Computed values

Calculations on interstitial B in MgZnO2 (Pmc21) (an ordered alloy) with DD-RSH-CAM (remark: a lower state may be missing; a further charge may be stable; this method missed its lab check) yield a maximum stable charge state of 3 e and a q$_{min}$ (lowest stable charge state) of 0.00 e.

With DFT-HSE06, we obtain for a hydrogen interstitial paired with a molybdenum-for-tungsten substitution in 2H-WSe$_2$ (2H polytype, at the measured lattice, charge 0, C2v symmetry, local vibrational mode: the 3rd highest of 3) a harmonic vibrational frequency (72-site supercell, single k-point) of 852 cm-1.

Calculations on H$_2$/C54-TiSi$_2$(111) (Si termination, Cl precoverage 10.3 nm⁻²) (1.36 nm² cell) with optB88-vdW//rev-vdW-DF2 (remark: the same calculation in rev-vdW-DF2 missed its lab check on clean surfaces; the surface itself rearranges; the layer rearranges into a lower form than its reference; an adsorbed state may be short-lived; the layer has a lower arrangement that the search missed; may include a further rebuilding of the surface) yield an energy of adsorption (negative = exothermic) of -0.11 eV and a change in adsorption energy relative to the clean surface (positive = weaker binding) of -0.05 eV.

Calculations on an isolated F atom on unsupported graphene with a DV defect with HSE06-D3(BJ) on r2SCAN+rVV10 geometries (remark: barely checked against measurements) yield an atomic binding energy at the strongest binding site (free-atom reference, exothermic positive) of 2.45 eV, a deepest-site energy referenced to half the gas-phase F$_2$ energy, negative if favorable of -1.69 eV and an energy of the most stable site referenced to the pristine-sheet adatom of -1.21 eV.

With harmonic transition-state theory on rev-vdW-DF2, we obtain for the reaction HI* → H* + I* on Rh(111) precovered with 1.9 (Cp) per nm² (1.57 nm² cell) (remark: this method missed its lab check on clean surfaces' barriers; any barrier to entering the layer is left out; the saddle is mainly another motion than the bond's breaking) a log10(reaction probability per collision from the gas) at 300 °C, site blocking by the layer ignored of 0.0.

Calculations on N on O's site next to interstitial H in α-quartz GeO2 (P3121) (in its lowest form at each charge) with DFT-HSE06 (remark: the supercell may bias an open shell's anisotropy; not checked against measurements) yield a change in defect formation energy at -1.5% volumetric strain under hydrostatic deformation, charge state +1, Fermi level at the VBM of 5 meV, a change in defect formation energy at +1.5% volumetric strain under hydrostatic deformation, charge state +1, Fermi level at the VBM of -5 meV, a change in defect formation energy at -2% biaxial strain in the (001) plane for charge state +1, with the Fermi level at the VBM of 1 meV, a change in defect formation energy at +2% biaxial strain in the (001) plane for charge state +1, with the Fermi level at the VBM of 16 meV, an E$_{form}$(ε = -1%) − E$_{form}$(ε = 0), uniaxial σ ∥ [100], q = +1, E$_F$ = E$_V$, lowest-energy orientation of -14 meV and an E$_{form}$(ε = +1%) − E$_{form}$(ε = 0), uniaxial σ ∥ [100], q = +1, E$_F$ = E$_V$, lowest-energy orientation of -12 meV.

With DFT-PBEsol, we obtain for a single Ir adatom at a triangular-microfacet step edge (B step) on the (0001) face of Hf (remark: the adatom is metastable, as it's lower once it enters or rearranges the surface) an E$_{step}$ − E$_{terrace}$ (adatom at the lower step edge) of -0.729 eV.

Calculations on an oxygen vacancy paired with a germanium-for-aluminum substitution in α-Al$_2$O$_3$ (R-3c) (net spin 0 μB at charge +1 and 1 μB at charge 0) with DFT-HSE06 yield a mass-weighted displacement ΔQ between charge states +1 and 0 of 1.50 amu^½ Å and a largest shift in atomic position between the relaxed +1 and 0 charge states of 0.15 Å.

Calculations on a boron interstitial in cubic Y$_2$O$_3$ (Ia-3) with G0W0@r2SCAN + r2SCAN relaxation energies (remark: a lower state may be missing; a charge may not be stable; the carriers may be the host's own; the host's gap may be too narrow; not converged with the cell's size; not checked against measurements) yield a (2-/3-) charge transition level above the VBM of 5.87 eV.

With rev-vdW-DF2, we obtain for Ti on W's site in free-standing monolayer WSSe (Janus 2H) (remark: such values missed their lab check) a (0/-) charge transition level above the VBM of 0.61 eV, a (0/-) charge transition level below the CBM of 1.13 eV, a (0/-1) charge transition level relative to the vacuum level of -5.03 eV, a (-/2-) charge transition level above the VBM of 1.60 eV, a (-/2-) charge transition level below the CBM of 0.14 eV and a (-1/-2) charge transition level relative to the vacuum level of -4.04 eV.

Calculations on interstitial K near the interface of amorphous SiO2 on amorphous InGaZnO4 (2.0 Å into the amorphous SiO2 from interface 2, bonded to 6 O at charge +1) with DFT-HSE06 (remark: one site in one model) yield a total spin magnetic moment (q = +1) of 0.00 μB, a nearest-neighbour distance of the K atom (K–O), q = +1 of 2.482 Å and an atomic charge of K in the intrinsic atomic orbital basis, charge state +1 of 0.91 e.

Calculations on the reaction Sn* + 4 F* + 3 C2H6(g) → Sn vacancy + SnF(C2H5)3(g) + 3 HF(g) at a top Sn atom (originally bonded to 5 O and 1 F) on surface-fluorinated rutile-type SnO$_2$(110) with an areal F density of 9.3 nm⁻² (1.29 nm² cell) with rev-vdW-DF2//r2SCAN+rVV10 (remark: r2SCAN+rVV10 missed its lab check on which materials etch; sensitive to the slab's thickness) yield a ΔE$_{overall}$ per atom removed of 6.66 eV.

With DFT-r2SCAN, we obtain for an O atom (bonded to 3 In and 1 Zn; 2.76 Å from the defect) at an O vacancy holding one H (charge -1; as H on metal; the missing O was bonded to 4 In; nearest metals In at 2.0 Å, In at 2.0 Å, In at 2.5 Å, In at 2.5 Å and Zn at 3.4 Å) in amorphous phase of In-Ga-Zn-O with 10:1:1 cation stoichiometry (remark: not checked against measurements; a learned potential made the glass; it may ionize in a larger cell; metals trap two of the electrons, and in HSE06 such forms are almost never as stable as charge +1; without the cell's charged background, about 0.2 eV higher per unit of positive charge; with the core hole its sign may differ) an initial-state chemical shift of the O 1s binding energy from its mean in the defect-free film of 0.05 eV and an initial-state O 1s core-level binding energy shift relative to the same atom in the defect-free structure of -0.09 eV.

With r2SCAN ΔSCF, we obtain for an O atom (neighbours Ga at 1.85 Å (which has 5 O), Ga at 1.87 Å (4 O), Ga at 2.02 Å (5 O); 1.45 Å from the defect) at an O vacancy (charge +2; the missing O was bonded to 3 Ga; nearest metals Ga at 1.8 Å, Ga at 2.0 Å, Ga at 2.4 Å, Ga at 3.2 Å and Ga at 3.2 Å) in amorphous Ga-Zn oxide (Ga:Zn = 5:1) (remark: not checked against measurements; a learned potential made the glass; without the cell's charged background, about 0.2 eV higher per unit of positive charge) an O 1s core-level binding energy shift relative to the O average in the defect-free film of 0.20 eV.

With LAK on r2SCAN geometries, we obtain for an In atom (with a share of the trapped electrons; neighbours O at 2.14, 2.21, 2.25, 2.35 and 2.48 Å; nearest metal In at 2.84 Å; 2.5 Å from the defect) at interstitial H (charge -1; as a hydroxyl; nearest metals In at 2.5 Å, In at 2.5 Å, Zn at 2.5 Å, In at 2.6 Å and In at 2.7 Å) in amorphous phase of In-Ga-Zn-O with 5:1:3 cation stoichiometry (remark: such values missed their lab check, which had only other elements; a learned potential made the glass; it may ionize in a larger cell; metals trap two of the electrons, and in HSE06 such forms are almost never as stable as charge +1; includes a lasting rearrangement of the glass) a ¹¹⁵In C_Q of -155 MHz and an electric-field-gradient (EFG) asymmetry η of 0.66.

Calculations on a lone Nb adatom at a square-microfaceted A step on Os(0001) with r2SCAN+rVV10 yield a distance to the nearest Os atom at the step's foot of 2.53 Å, a q$_{Bader}$ at the step foot of 1.11 e and an absolute Hirshfeld spin moment at the foot of the step of 0.00 μB.

With DFT-PBEsol, we obtain for an ordered substitutional alloy with Ta occupying 1/16 of the Mo sites in Mo (Im-3m) (neutral Mo15Ta cell of symmetry Pm-3m, in tension along [100], other stresses relaxed) (remark: not checked against measurements; earlier instabilities weren't tested; too small to tell from the k-mesh's error) a relative change in theoretical tensile strength σ$_{th}$ vs. the pure host of -0.6 %.

Calculations on the reaction AlMe3 → AlMe2* + Me* (dissociative adsorption) on bare alpha-quartz SiO$_2$ (0001) with bridging-oxygen (siloxane) termination (1.44 nm² cell) with r2SCAN+rVV10 (remark: one edge is a state of the slab's back) yield a top of the slab's occupied states referenced to vacuum before the step of -8.78 eV and an E$_{LUMO}$ − E$_{vac}$ of the slab before reaction of -2.26 eV.

With LAK on r2SCAN geometries, we obtain for a Zn atom (neighbours O at 1.94, 2.01 and 2.04 Å; H at 1.68 Å; nearest metal In at 2.94 Å; 1.68 Å from the defect) at an O vacancy holding one H (charge -1; as H on metal; the missing O was bonded to 3 In and 1 Zn; nearest metals In at 1.7 Å, Zn at 1.7 Å, In at 2.1 Å, In at 2.5 Å and Ga at 3.6 Å) in amorphous InGaZnO4 (remark: such values missed their lab check; a learned potential made the glass; it may ionize in a larger cell; metals trap two of the electrons, and in HSE06 such forms are almost never as stable as charge +1) a QCC C_Q for Zn-67 of 13.5 MHz and an electric-field-gradient (EFG) asymmetry η of 0.51.

With optB88-vdW on rev-vdW-DF2 geometries, we obtain for an ordered monolayer of the alcohol C10H5F17O (R-OH → RO* + ½ H2, R = 1H,1H,2H,2H-perfluorodecyl) on bare Ag(111) (remark: not checked against measurements; a small difference, which magnifies errors) a differential reaction energy per molecule from 2.32 to 2.78 molecules/nm² (negative = favorable) of -1.2 eV and a differential reaction energy per molecule from 2.78 to 3.47 molecules/nm² (negative = favorable) of -0.8 eV.

With HSE06 ΔSCF on r2SCAN geometries, we obtain for an yttrium-for-hafnium substitution paired with a tin-for-hafnium substitution in monoclinic HfO$_2$ (P2$_1$/c) (charge -1, atom: Sn with 7 O at 1.99 to 2.56 Å, part of the defect) (remark: such values missed their lab check, which had only other elements) a Sn 3d core-level shift with respect to Sn_Hf in the 0 charge state of -0.28 eV.

With r2SCAN+rVV10//rev-vdW-DF2, we obtain for solid Cr(C10H9)2 (C10H9 has SMILES Cc1cc2cccc[c-]2c1) (molecular crystal, space group P21/c, 2 formula units per primitive cell) (remark: the same calculation in rev-vdW-DF2 missed its lab check on differences between like compounds) a static sublimation energy without vibrational contributions of 126.1 kJ/mol and a Δ$_{sub}$H at 298 K of 121.2 kJ/mol.

With DFT-r2SCAN, we obtain for an O atom (bonded to 3 In and 1 Zn at 2.08 to 2.34 Å) in amorphous phase of In-Ga-Zn-O with 4:1:1 cation stoichiometry (defect-free, quenched sample 5) (remark: such values missed their lab check; a learned potential made the glass) a ¹⁷O quadrupole coupling constant (C_Q) of -2.79 MHz and an electric-field-gradient (EFG) asymmetry η of 0.84.

With r2SCAN+rVV10, we obtain for an adsorbed Ti monomer on compressively strained Cu(111) (1.5%, biaxial) (remark: this method missed its lab check on metal adatoms) an energy change on adsorbing an isolated atom on the surface (negative if bound) of -3.402 eV.

Calculations on a Ga atom (bonded to 6 O at 1.86 to 2.21 Å) in a-Ga$_2$O$_3$ (defect-free, quenched sample 5) with HSE06 on r2SCAN geometries (remark: such values missed their lab check; a learned potential made the glass) yield a nuclear quadrupole coupling constant C_Q of ⁷¹Ga of -18.3 MHz.

With DFT-PBEsol, we obtain for a single Mo adatom on Ta(110) with Mn in a quarter of its top layer (remark: not checked against measurements; the clean slab's structure differs between functionals; the added element's arrangement is assumed) a surface migration energy by the hopping mechanism, easiest direction of 1.811 eV and an exchange diffusion barrier with a surface atom of 0.403 eV.

Calculations on an Al atom dissolved interstitially in amorphous GeS$_2$ (charge +1, Fermi level at mid-gap, mean over cells' lowest sites) with DFT-r2SCAN (remark: not checked against measurements; a learned potential made the glass; the guest binds to a flaw of the glass in some cells) yield a heat of solution relative to bulk Al of -2.35 eV and a solution energy relative to a free Al atom of -5.93 eV.

With r2SCAN+rVV10, we obtain for a P4mm PbZr$_{0.5}$Ti$_{0.5}$O$_3$(001) ferroelectric capacitor with LaO-terminated LaNiO$_3$(001) top and bottom electrodes in short circuit (17 cation planes thick, ending in (Zr,Ti)O2, ordered alloy, cubic perovskite LaNiO3 strained to fit the film, abrupt single-domain model, at the interface that the polarization points away from) (remark: not checked against measurements; the electrode is strained by up to 5.1%) a N$_{contacts}$/A for Ti(film)–La(electrode) of 12.6 per nm², a closest Ti(film)···La(electrode) contact of 3.49 Å and a ⟨d⟩ of Ti(film)–La(electrode) contacts of 3.49 Å.

With RPBE, we obtain for a hydrogen interstitial paired with a tantalum-for-tungsten substitution in tungstenite (WS$_2$) (P6$_3$/mmc) (2H polytype, at the measured lattice, charge 0, C2v symmetry) a mean H–W distance (defect H to 2 W neighbours) of 1.837 Å.

Calculations on the gas-phase dissociative electron attachment e⁻ + ZrCl4(NCMe) → ZrCl3(NCMe)⁻ + Cl (NCMe: acetonitrile) with r2SCAN-D4//ωB97X-D3(BJ) (remark: not checked against measurements) yield a thermodynamic threshold energy at 0 K of 1.74 eV.

With PBEsol on r2SCAN+rVV10 geometries, we obtain for a free-standing (110) slab of tetragonal (P42/nmc) Hf$_{0.5}$Zr$_{0.5}$O$_2$ with 6 cation layers (indexed on a 3.6 × 3.6 × 5.2 Å cell, Hf and Zr in alternate planes, with 1 H2O taken up on each face per 26 Å² cell) (remark: the same calculation in r2SCAN+rVV10 missed its lab check; the bare film is only metastable; it may have no barrier to the lower form; only metastable) an energy of adsorption on the initially bare film, per H$_2$O (negative when energetically favoured) of -1.896 eV.

Calculations on a gallium vacancy paired with a tellurium-for-phosphorus substitution in zinc-blende GaP (F-43m) (charge +1, spin 3/2, about C3v symmetry) with DD-PBE0 on HSE06 geometries (remark: such values missed their lab check; the ground state is unsure; not corrected for spin contamination) yield a spin-spin contribution to the zero-field splitting D of 331 MHz and a spin-spin ZFS parameter abs(E$_{SS}$) of 0.00 MHz.